* (Mg, W) co-doped SrTiO₃ perovskite (1 Mg and 1 W on Ti sites per 4 f.u.), most stable configuration found, fully relaxed, P-1 symmetry, pseudocubic a ≤ b ≤ c: PBEsol on r²SCAN+rVV10 geometries (remark: not checked against measurements; its symmetry isn't settled) average Born effective charge of Sr along the a axis 2.54 e, mean Sr BEC along b 2.54 e, mean cc component of the Born effective charge tensor of Sr 2.61 e, average Born effective charge of Ti along the a axis 7.03 e, mean Ti BEC along b 7.03 e, mean cc component of the Born effective charge tensor of Ti 5.83 e
* perovskite SrTiO3 with 1 La for Sr and 1 Li for Sr in 8 formula units, lowest arrangement found, stress-free, space group Amm2, pseudocubic axes a ≤ b ≤ c: PBEsol on r²SCAN+rVV10 geometries (remark: not checked against measurements) average Born effective charge of Sr along the a axis 2.49 e, mean Sr BEC along b 2.57 e, mean cc component of the Born effective charge tensor of Sr 2.57 e, average Born effective charge of Li along the a axis 1.28 e, mean Li BEC along b 1.20 e, mean cc component of the Born effective charge tensor of Li 1.20 e
* perovskite SrTiO₃ with 2 substitutional Y_Ti and 1 V_O in 8 formula units, lowest-energy configuration found, zero stress, space group P1, pseudocubic axes with a ≤ b ≤ c: PBEsol on r²SCAN+rVV10 geometries (remark: not checked against measurements) average Born effective charge of Sr along the a axis 2.48 e, mean Sr BEC along b 2.56 e, mean cc component of the Born effective charge tensor of Sr 2.56 e, average Born effective charge of Ti along the a axis 5.47 e, mean Ti BEC along b 5.69 e, mean cc component of the Born effective charge tensor of Ti 4.88 e
* perovskite SrTiO3 with 6 Sn for Ti in 8 formula units, one quasi-random cell, stress-free, space group P21, pseudocubic axes a ≤ b ≤ c: PBEsol on r²SCAN+rVV10 geometries (remark: not checked against measurements) average Born effective charge of Sr along the a axis 2.50 e, mean Sr BEC along b 2.56 e, mean cc component of the Born effective charge tensor of Sr 2.57 e, average Born effective charge of Sn along the a axis 4.28 e, mean Sn BEC along b 4.52 e, mean cc component of the Born effective charge tensor of Sn 4.52 e
* (La, Sc) co-doped Ruddlesden-Popper Sr₃Ti₂O₇ (2 La on Sr sites and 2 Sc on Ti sites per 2 formula units), lowest arrangement found, stress-free, space group P-1, the ideal Ruddlesden-Popper cell's axes a ≤ b: PBEsol on r²SCAN+rVV10 geometries (remark: not checked against measurements) average Born effective charge of Sr along the a axis 2.48 e, mean Sr BEC along b 2.50 e, mean cc component of the Born effective charge tensor of Sr 2.59 e, average Born effective charge of La along the a axis 3.81 e, mean La BEC along b 3.83 e, mean cc component of the Born effective charge tensor of La 4.44 e
* perovskite SrHfO₃ with 2 substitutional N_O and 1 V_O in 8 formula units, lowest-energy configuration found, zero stress, space group P1, pseudocubic axes with a ≤ b ≤ c: PBEsol on r²SCAN+rVV10 geometries (remark: not checked against measurements) average Born effective charge of Sr along the a axis 2.45 e, mean Sr BEC along b 2.50 e, mean cc component of the Born effective charge tensor of Sr 2.54 e, average Born effective charge of Hf along the a axis 5.48 e, mean Hf BEC along b 5.12 e, mean cc component of the Born effective charge tensor of Hf 5.63 e
* perovskite SrTiO₃ with 4 Sr replaced by Ba in a supercell of 8 formula units, one quasi-random cell, (001) film at +3% biaxial strain, space group Ama2, pseudocubic axes a ≤ b: PBEsol on r²SCAN+rVV10 geometries (remark: not checked against measurements; for one orientation of the dopants) average Born effective charge of Sr along the a axis 2.62 e, mean Sr BEC along b 2.62 e, mean cc component of the Born effective charge tensor of Sr 2.56 e, average Born effective charge of Ba along the a axis 2.82 e, mean Ba BEC along b 2.82 e, mean cc component of the Born effective charge tensor of Ba 2.68 e
* perovskite phase of SrTiO₃, (111) film clamped to the lattice of SrMoO3, space group Cc, pseudocubic axes a ≤ b ≤ c: PBEsol on r²SCAN+rVV10 geometries (remark: not checked against measurements; functionals give different space groups) average Born effective charge of Sr along the a axis 2.55 e, mean Sr BEC along b 2.55 e, mean cc component of the Born effective charge tensor of Sr 2.55 e, average Born effective charge of Ti along the a axis 6.66 e, mean Ti BEC along b 6.78 e, mean cc component of the Born effective charge tensor of Ti 6.81 e
* perovskite SrTiO₃ with 2 substitutional Ga_Ti and 1 V_O in 8 formula units, lowest arrangement found, stress-free, space group Pmm2, pseudocubic axes a ≤ b ≤ c: PBEsol on r²SCAN+rVV10 geometries (remark: not checked against measurements; its symmetry isn't settled) average Born effective charge of Sr along the a axis 2.49 e, mean Sr BEC along b 2.49 e, mean cc component of the Born effective charge tensor of Sr 2.60 e, average Born effective charge of Ti along the a axis 6.76 e, mean Ti BEC along b 6.76 e, mean cc component of the Born effective charge tensor of Ti 7.19 e
* perovskite phase of SrTiO₃, commensurate (001) film on CaRuO₃, space group I4cm, indexed on the pseudocubic cell with a ≤ b: PBEsol on r²SCAN+rVV10 geometries (remark: not checked against measurements) average Born effective charge of Sr along the a axis 2.50 e, mean Sr BEC along b 2.50 e, mean cc component of the Born effective charge tensor of Sr 2.63 e, average Born effective charge of Ti along the a axis 7.22 e, mean Ti BEC along b 7.22 e, mean cc component of the Born effective charge tensor of Ti 6.12 e
* Sr₃Ti₂O₇ member of the Ruddlesden-Popper homologous series, (001) film at +3% biaxial strain, space group Cmc21, the ideal Ruddlesden-Popper cell's axes a ≤ b: PBEsol on r²SCAN+rVV10 geometries (remark: not checked against measurements) average Born effective charge of Sr along the a axis 2.45 e, mean Sr BEC along b 2.45 e, mean cc component of the Born effective charge tensor of Sr 2.68 e, average Born effective charge of Ti along the a axis 6.05 e, mean Ti BEC along b 6.05 e, mean cc component of the Born effective charge tensor of Ti 5.85 e
* perovskite SrTiO₃ with 1 Ti replaced by Hf in a supercell of 4 formula units, P2 phase, (001) film, biaxial strain of +3%, a ≤ b in pseudocubic notation: PBEsol on r²SCAN+rVV10 geometries (remark: not checked against measurements; for one orientation of the dopants) average Born effective charge of Sr along the a axis 2.59 e, mean Sr BEC along b 2.59 e, mean cc component of the Born effective charge tensor of Sr 2.47 e, average Born effective charge of Hf along the a axis 6.24 e, mean Hf BEC along b 6.24 e, mean cc component of the Born effective charge tensor of Hf 6.36 e
* perovskite SrTiO₃ with 1 substitutional Mg_Ti and 1 V_O in 4 formula units, lowest-energy configuration found, zero stress, space group Pm, pseudocubic axes with a ≤ b ≤ c: PBEsol on r²SCAN+rVV10 geometries (remark: not checked against measurements) average Born effective charge of Sr along the a axis 2.45 e, mean Sr BEC along b 2.40 e, mean cc component of the Born effective charge tensor of Sr 2.62 e, average Born effective charge of Ti along the a axis 6.13 e, mean Ti BEC along b 6.04 e, mean cc component of the Born effective charge tensor of Ti 5.55 e
* Sr₄Ti₃O₁₀ member of the Ruddlesden-Popper homologous series, (001) film at -1% biaxial strain, space group Cmce, the ideal Ruddlesden-Popper cell's axes a ≤ b: PBEsol on r²SCAN+rVV10 geometries (remark: not checked against measurements) average Born effective charge of Sr along the a axis 2.47 e, mean Sr BEC along b 2.47 e, mean cc component of the Born effective charge tensor of Sr 2.67 e, average Born effective charge of Ti along the a axis 7.23 e, mean Ti BEC along b 7.23 e, mean cc component of the Born effective charge tensor of Ti 6.06 e
* Ruddlesden-Popper Sr3Ti2O7 with 2 Pb for Sr in 2 formula units, lowest arrangement found, stress-free, space group P-1, the ideal Ruddlesden-Popper cell's axes a ≤ b: PBEsol on r²SCAN+rVV10 geometries (remark: not checked against measurements) average Born effective charge of Sr along the a axis 2.53 e, mean Sr BEC along b 2.55 e, mean cc component of the Born effective charge tensor of Sr 2.65 e, average Born effective charge of Pb along the a axis 3.27 e, mean Pb BEC along b 3.19 e, mean cc component of the Born effective charge tensor of Pb 3.66 e
* rocksalt SrO/BaO (001) superlattice, repeat unit of 1 then 1 cation planes, zero applied stress, space group P4/mmm, axes a ≤ b of the pseudocubic cell: PBEsol on r²SCAN+rVV10 geometries (remark: not checked against measurements; its symmetry isn't settled) average Born effective charge of Sr along the a axis 2.45 e, mean Sr BEC along b 2.45 e, mean cc component of the Born effective charge tensor of Sr 2.51 e, average Born effective charge of Ba along the a axis 2.77 e, mean Ba BEC along b 2.77 e, mean cc component of the Born effective charge tensor of Ba 2.69 e
* perovskite SrTiO3 with 1 La for Sr and 1 Al for Ti in 4 formula units, lowest arrangement found, (110) film clamped to the lattice of SrRuO3, space group P1, pseudocubic axes a ≤ b: PBEsol on r²SCAN+rVV10 geometries (remark: not checked against measurements; for one orientation of the dopants; its symmetry isn't settled) average Born effective charge of Sr along the a axis 2.52 e, mean Sr BEC along b 2.58 e, mean cc component of the Born effective charge tensor of Sr 2.65 e, average Born effective charge of La along the a axis 4.39 e, mean La BEC along b 4.13 e, mean cc component of the Born effective charge tensor of La 4.31 e
* Ruddlesden-Popper Sr2TiO4 with 2 Sn for Ti in 4 formula units, lowest arrangement found, stress-free, space group Cmmm, the ideal Ruddlesden-Popper cell's axes a ≤ b: PBEsol on r²SCAN+rVV10 geometries (remark: not checked against measurements; its symmetry isn't settled) average Born effective charge of Sr along the a axis 2.38 e, mean Sr BEC along b 2.38 e, mean cc component of the Born effective charge tensor of Sr 2.72 e, average Born effective charge of Sn along the a axis 4.95 e, mean Sn BEC along b 4.95 e, mean cc component of the Born effective charge tensor of Sn 3.71 e
* perovskite SrTiO₃ with 7 Ti replaced by Zr in a supercell of 8 formula units, one special quasirandom structure relaxed to zero stress, space group P-1, pseudocubic a ≤ b ≤ c: PBEsol on r²SCAN+rVV10 geometries (remark: not checked against measurements) average Born effective charge of Sr along the a axis 2.47 e, mean Sr BEC along b 2.51 e, mean cc component of the Born effective charge tensor of Sr 2.52 e, average Born effective charge of Zr along the a axis 6.04 e, mean Zr BEC along b 6.03 e, mean cc component of the Born effective charge tensor of Zr 6.03 e
* perovskite SrHfO₃ with 4 Sr replaced by Ca in a supercell of 8 formula units, single quasirandom supercell, fully relaxed at zero pressure, Pm phase, pseudocubic lattice parameters a ≤ b ≤ c: PBEsol on r²SCAN+rVV10 geometries (remark: not checked against measurements) average Born effective charge of Sr along the a axis 2.43 e, mean Sr BEC along b 2.54 e, mean cc component of the Born effective charge tensor of Sr 2.44 e, average Born effective charge of Ca along the a axis 2.42 e, mean Ca BEC along b 2.40 e, mean cc component of the Born effective charge tensor of Ca 2.59 e
* perovskite phase of SrTiO₃, (111) film at +0.5% biaxial strain, space group Cc, pseudocubic axes a ≤ b ≤ c: PBEsol on r²SCAN+rVV10 geometries (remark: not checked against measurements; its symmetry isn't settled) average Born effective charge of Sr along the a axis 2.54 e, mean Sr BEC along b 2.55 e, mean cc component of the Born effective charge tensor of Sr 2.55 e, average Born effective charge of Ti along the a axis 7.01 e, mean Ti BEC along b 7.04 e, mean cc component of the Born effective charge tensor of Ti 7.04 e
* (001)-stacked superlattice of perovskite-structured SrTiO₃ and BaZrO₃, 3 and 1 cation planes in turn, stress-free, space group Pc, pseudocubic axes a ≤ b: PBEsol on r²SCAN+rVV10 geometries (remark: not checked against measurements) average Born effective charge of Sr along the a axis 2.56 e, mean Sr BEC along b 2.56 e, mean cc component of the Born effective charge tensor of Sr 2.53 e, average Born effective charge of Ba along the a axis 2.73 e, mean Ba BEC along b 2.73 e, mean cc component of the Born effective charge tensor of Ba 2.91 e
* perovskite phase of SrTiO₃, (110) film clamped to the lattice of SrIrO3, space group Cc, pseudocubic axes a ≤ b: PBEsol on r²SCAN+rVV10 geometries (remark: not checked against measurements; its symmetry isn't settled) average Born effective charge of Sr along the a axis 2.54 e, mean Sr BEC along b 2.54 e, mean cc component of the Born effective charge tensor of Sr 2.56 e, average Born effective charge of Ti along the a axis 7.12 e, mean Ti BEC along b 7.11 e, mean cc component of the Born effective charge tensor of Ti 6.61 e
* perovskite SrHfO₃ with 2 substitutional Nb_Hf and 1 V_Sr in 8 formula units, lowest-energy configuration found, zero stress, space group P1, pseudocubic axes with a ≤ b ≤ c: PBEsol on r²SCAN+rVV10 geometries (remark: not checked against measurements) average Born effective charge of Sr along the a axis 2.46 e, mean Sr BEC along b 2.51 e, mean cc component of the Born effective charge tensor of Sr 2.52 e, average Born effective charge of Hf along the a axis 6.05 e, mean Hf BEC along b 5.98 e, mean cc component of the Born effective charge tensor of Hf 6.13 e